Compound, Space group, Case, Functional, Remark, Result
hafnium nitride HfN, #225, "Cl randomly substituted for N, 6% of N sites, equivalent to 2.9 per 100 total lattice sites", r2SCAN on PBEsol geometries, -, density of states at the Fermi level 0.31 states/(eV atom)
tungsten silicide WSi2, #139, "self-supporting film (orientation (110), thickness 0.68 nm), 3 atomic planes, ordered array of 5.6 Cl adatoms per nm² on the upper surface", PBEsol on rescaled r2SCAN geometries, -, electronic density of states D(EF) per atom of the conducting material 0.970 states/(eV atom)
NiAl intermetallic, #221, "self-supporting film (orientation (100), thickness 0.72 nm), 5 atomic layers thick, Al-terminated top and bottom, top side covered with 6.1 ordered N adatoms per nm²", RPBE on rescaled r2SCAN geometries, -, electronic density of states D(EF) per atom of the conducting material 0.706 states/(eV atom)
palladium silicide Pd2Si, #189, "freestanding 0.45-nm-diameter nanowire oriented along the [0001] direction, modeled as a periodic Pd2Si2 cell of 4 atoms", PBEsol on rescaled r2SCAN geometries, partly reconstructed from the ideal cut, smeared DOS at EF (Fermi level inside the gap) 0.0023 states/(eV atom)
titanium nitride TiN, #225, "self-supporting film (orientation (111), thickness 0.37 nm), 3-layer slab, Ti-terminated on both sides", r2SCAN, "magnetic here, unlike the bulk, perhaps spuriously", density of states at the Fermi level 1.12 states/(eV atom)
Nb, #229, "self-supporting film (orientation (111), thickness 2.97 nm), 31 monolayers", PBEsol + non-self-consistent spin-orbit coupling on rescaled r2SCAN geometries, a slightly lower magnetic state may exist, density of states at the Fermi level 1.37 states/(eV atom)
Ta, #229, "randomly located hydrogen interstitial defects (H_i), 6.0 defects per 100 lattice sites", LDA on PBEsol geometries, -, density of states at the Fermi level 1.1 states/(eV atom)
NiSi2, Fm-3m, "antisite disorder, long-range order parameter 0.50, where 1 is ordered and 0 random", LDA on PBEsol geometries, "a cell changed shape, which a film might not allow; not fully relaxed", density of states at the Fermi level 0.34 states/(eV atom); ΔE per atom with respect to the ideal crystal 0.220 eV atom⁻¹